Simulation summary

clean (110) facet of W, tetrakis(dimethylamido)hafnium adsorbed on a full inhibitor layer of CF3COOH (bound by CF3COOH → C2OF3* + O* + ½ H2; 3.4 per nm²), less one molecule per cell,, 1.48 nm² cell by r2SCAN+rVV10 (remark: the adsorbed precursor is ionized, so this holds only at about one per cell) -> minimum interatomic distance between H of the adsorbed molecule and W of the substrate surface 2.20 Å, z(Hf, precursor) − z(top heavy atom, undisturbed layer) 1.0 Å, total Bader charge of the adsorbed molecule 0.45 e